LAK with a full core hole on r²SCAN geometries gives an O atom (neighbours Ga at 1.82 Å (which has 4 O), Ga at 1.94 Å (4 O), Ga at 1.95 Å (4 O); 1.69 Å from the defect) at an O vacancy (charge +2; the missing O was bonded to 2 Ga and 1 Zn; nearest metals Ga at 1.9 Å, Ga at 2.1 Å, Zn at 2.5 Å, Ga at 3.4 Å and Ga at 3.5 Å) in amorphous Ga-Zn mixed oxide with a molar Ga-to-Zn ratio of 2:1 (remark: such values missed their lab check; a learned potential made the glass) an O K-edge NEXAFS onset shift referenced to the same atom without the defect of 0.66 eV and an O K-edge XANES centroid shift (same atom, with defect minus without) of -0.71 eV. LAK with a full core hole on r²SCAN geometries gives the O atom (of those within 4 Å) whose 1s level changes most at an O vacancy (charge 0) in amorphous In-Ga mixed oxide with a molar In-to-Ga ratio of 1:5 (remark: such values missed their lab check; a learned potential made the glass; some sites include a lasting rearrangement of the glass) a mean O K-edge threshold shift with respect to the defect-free structure at the same site, 4 sites bonded to 2 Ga of -1.01 eV, a mean O K-edge threshold shift with respect to the defect-free structure at the same site, 15 sites bonded to 3 Ga of -0.27 eV, an O K-edge onset shift relative to the same atom without the defect, averaged over the 11 sites bonded to 1 In and 2 Ga of -0.30 eV, a site-averaged oxygen K-edge X-ray absorption centroid shift (32 sites, each referenced to the same atom without the defect) of -0.02 eV, an O K-edge absorption centroid shift relative to the same atom without the defect, minimum over 32 sites of -0.67 eV and an O K-edge XAS center-of-mass shift relative to the same atom with no defect (top of the range over 32 sites) of 0.45 eV. LAK with a full core hole on r²SCAN geometries predicts that an O atom (neighbours Ga at 1.80 Å (which has 4 O), Ga at 1.91 Å (5 O), In at 2.18 Å (5 O); 1.93 Å from the defect) at an O vacancy (charge +2; the missing O was bonded to 1 In, 2 Ga and 1 Zn; nearest metals Ga at 2.1 Å, In at 2.2 Å, Ga at 2.3 Å, Zn at 2.4 Å and Ga at 3.6 Å) in a-InGaZnO$_{4}$ model prepared by cooling at 270 K/ps (remark: such values missed their lab check; a learned potential made the glass) has an O K-edge NEXAFS onset shift referenced to the same atom without the defect of 0.12 eV and an O K-edge XANES centroid shift (same atom, with defect minus without) of -0.94 eV. LAK with a full core hole on r²SCAN geometries gives an O atom (neighbours Ga at 1.82 Å (which has 4 O), Ga at 1.89 Å (4 O), Ga at 1.91 Å (4 O); 2.5 Å from the defect) at an O vacancy (charge +2; the missing O was bonded to 2 Ga and 2 Zn; nearest metals Zn at 2.1 Å, Ga at 2.2 Å, Ga at 2.5 Å, Zn at 2.6 Å and Zn at 3.1 Å) in amorphous Ga-Zn mixed oxide with a molar Ga-to-Zn ratio of 1:2 (remark: such values missed their lab check; a learned potential made the glass; includes a lasting rearrangement of the glass) an O K-edge NEXAFS onset shift referenced to the same atom without the defect of 0.14 eV and an O K-edge XANES centroid shift (same atom, with defect minus without) of -0.07 eV. r²SCAN with a full core hole predicts that an O atom (of a hydroxyl; neighbours Zn at 1.89 Å (which has 4 O), Zn at 2.04 Å (5 O), In at 2.30 Å (6 O); H at 0.970 Å; 0.97 Å from the defect) at interstitial H (charge +1; as a hydroxyl; nearest metals Zn at 2.3 Å, Zn at 2.4 Å, Ga at 2.5 Å, In at 2.9 Å and In at 2.9 Å) in In-Ga-Zn oxide (amorphous, 2:1:3 metal atomic ratio) (remark: such values missed their lab check; a learned potential made the glass) has an O K-edge NEXAFS onset shift referenced to the same atom without the defect of 1.85 eV and an O K-edge XANES centroid shift (same atom, with defect minus without) of 1.03 eV. r²SCAN with a full core hole predicts that an O atom (neighbours Zn at 1.93 Å (which has 4 O), Zn at 1.98 Å (4 O), Zn at 1.99 Å (3 O), Zn at 2.23 Å (4 O); 3.94 Å from the defect) at an O vacancy (charge +2; the missing O was bonded to 4 Zn; nearest metals Zn at 2.0 Å, Zn at 2.2 Å, Zn at 2.6 Å, Zn at 2.9 Å and Zn at 3.3 Å) in amorphous Ga-Zn mixed oxide with a molar Ga-to-Zn ratio of 1:5 (remark: such values missed their lab check; a learned potential made the glass) has an O K-edge NEXAFS onset shift referenced to the same atom without the defect of 0.28 eV and an O K-edge XANES centroid shift (same atom, with defect minus without) of 0.47 eV. LAK with a full core hole on r²SCAN geometries gives an O atom (neighbours Zn at 1.89 Å (which has 3 O), Zn at 1.98 Å (4 O), Zn at 2.13 Å (4 O), Zn at 2.15 Å (4 O); 1.61 Å from the defect) at an O vacancy (charge +2; the missing O was bonded to 4 Zn; nearest metals Zn at 1.9 Å, Zn at 1.9 Å, Zn at 2.1 Å, Zn at 2.3 Å and Zn at 3.4 Å) in amorphous In-Zn oxide (In:Zn = 1:5) (remark: such values missed their lab check; a learned potential made the glass; includes a lasting rearrangement of the glass) an O K-edge NEXAFS onset shift referenced to the same atom without the defect of 0.15 eV and an O K-edge XANES centroid shift (same atom, with defect minus without) of -0.26 eV. r²SCAN with half a core hole gives an O atom (neighbours Ga at 1.82 Å (which has 4 O), In at 2.13 Å (6 O), In at 2.31 Å (5 O); 2.36 Å from the defect) at an O vacancy (charge 0; the missing O was bonded to 2 Ga and 1 Zn; nearest metals Ga at 1.4 Å, Ga at 1.5 Å, Zn at 2.1 Å, Ga at 2.8 Å and Ga at 3.7 Å) in In-Ga-Zn oxide (amorphous, 2:1:1 metal atomic ratio) (remark: such values missed their lab check; a learned potential made the glass) an O K-edge NEXAFS onset shift referenced to the same atom without the defect of -0.11 eV and an O K-edge XANES centroid shift (same atom, with defect minus without) of -0.26 eV.